Calculated properties

## O2 on Pt(111), with oxygen at 1/2 ML
the mean of r²SCAN and BEEF-vdW results
activation barrier for dissociation of O2: 1.4 eV
dissociative adsorption energy of O2: 0.583 eV
work function of the surface without the incoming O2: 6.11 eV

## O2 on a monolayer of Os on Ir(111) at -1.5% strain, with oxygen at 3/4 ML
BEEF-vdW (Quantum ESPRESSO) results
activation barrier for dissociation of O2: 0.50 eV
dissociative adsorption energy of O2: -2.27 eV